{"formula": "polar orthorhombic ZrO₂ (space group 29) with cation-site Sc at 6.25% and compensating O vacancies on 1.56% of the O sublattice", "case": "uniform switching through the tetragonal structure, (001) film, ε_biax = -1%, one quasirandom Zr₃₀Sc₂O₆₃ cell", "xc": "HSE06 on r2SCAN+rVV10 geometries", "remark": "not checked against measurements", "switching barrier Eb [meV per formula unit]": 30.7}
{"formula": "polar orthorhombic (Pca2_1) ZrO₂, Gd on 3.12% of cation sites, Sc on 3.12% of cation sites, compensating O vacancies on 1.56% of O sites", "case": "stress-free, one Zr₃₀GdScO₆₃ SQS, homogeneous ferroelectric reversal along the tetragonal-mediated path", "xc": "DFT (PBEsol)", "remark": "not checked against measurements", "switching barrier Eb [meV per formula unit]": 31.3, "ΔE(reversed − initial), same dopant site occupancy [meV per formula unit]": 8.6, "Psp (half the switching charge along c) [μC/cm²]": 49.8}
{"formula": "polar orthorhombic Hf₀.₅Zr₀.₅O₂ (space group 29) with cation-site Ga at 6.25% and compensating O vacancies on 1.56% of the O sublattice", "case": "(111) film, -1% biaxial strain, Hf₁₅Zr₁₅Ga₂O₆₃ SQS cell, homogeneous polarization switching with polar and spacer layers interchanged", "xc": "DFT (PBEsol)", "remark": "not checked against measurements", "switching barrier Eb [meV per formula unit]": 33.2, "ΔE(reversed − initial), same dopant site occupancy [meV per formula unit]": 17.0, "Psp (half the switching charge along c) [μC/cm²]": 44.9}
{"formula": "wz-AlN:Sc (25 at.% of cations) with Sc in unbroken [0001] columns", "case": "stress-free conditions, Al₃₆Sc₁₂N₄₈ computational cell, concerted polarization reversal of the whole cell via the layered hexagonal geometry", "xc": "r2SCAN meta-GGA", "remark": "not checked against measurements", "switching barrier Eb [meV per formula unit]": 147.5, "ΔE(reversed − initial), same dopant site occupancy [meV per formula unit]": 0.0}
{"formula": "polar orthorhombic (Pca2_1) ZrO₂, Y on 6.25% of cation sites, Si on 3.12% of cation sites, compensating O vacancies on 1.56% of O sites", "case": "σ = 0, Zr₂₉Y₂SiO₆₃ SQS (one configuration), lowest path found for P reversal of 32 f.u., no constraint on the path", "xc": "DFT (PBEsol)", "remark": "not checked against measurements; its saddle is one of uniform reversal", "switching barrier Eb [meV per formula unit]": 33.9}
{"formula": "polar orthorhombic (Pca2_1) Hf₀.₅Zr₀.₅O₂, La on 6.25% of cation sites, Al on 6.25% of cation sites, compensating O vacancies on 3.12% of O sites", "case": "fully relaxed at zero stress, one Hf₁₄Zr₁₄La₂Al₂O₆₂ special quasirandom structure, uniform switching path that exchanges the polar and spacer layers", "xc": "HSE06 on r2SCAN+rVV10 geometries", "remark": "not checked against measurements; the polar phase is strongly distorted; includes an atom's hop to another site", "switching barrier Eb [meV per formula unit]": 16.7}
{"formula": "boron-doped wurtzite Al₀.₇₅Sc₀.₂₅N (8.33% of cation sites)", "case": "(0001) film, biaxial strain ε = +3%, one Al₃₂Sc₁₂B₄N₄₈ quasirandom cell, lowest-lying unconstrained +P to −P path found, 48 f.u.", "xc": "HSE06 on r2SCAN+rVV10 geometries", "remark": "not checked against measurements", "switching barrier Eb [meV per formula unit]": 44.5}
{"formula": "boron-doped wurtzite AlN (25% of cation sites)", "case": "zero external stress, single Al₃₆B₁₂N₄₈ SQS cell, concerted ferroelectric switching via layered hexagonal geometry", "xc": "r2SCAN+rVV10", "remark": "not checked against measurements", "switching barrier Eb [meV per formula unit]": 300.6, "ΔE(reversed − initial), same dopant site occupancy [meV per formula unit]": -2.3}